EtOH adsorbed on Mo(110), with half a layer of O in threefold hollows (2×1) (0.89 intact molecules per nm²) was studied in vdW-DF2, where its shortest adsorbate–surface O–Mo distance equals 2.51 angstrom.